{"formula": "I_Si in C54-TiSi2(131) (Si/Ti termination, site depth 2.8 Å)", "case": "axes a < b < c", "xc": "BEEF-vdW on rescaled rev-vdW-DF2 geometries", "remark": "the same calculation in rev-vdW-DF2 missed its lab check on pure metals", "substitutional formation energy E_f (μ_I from gaseous HI minus 1/2 H2, μ_Si from bulk solid Si) [eV]": 2.63, "E_seg (vs. equivalent site 4.6 Å deep, negative when this site is preferred) [eV]": 0.09}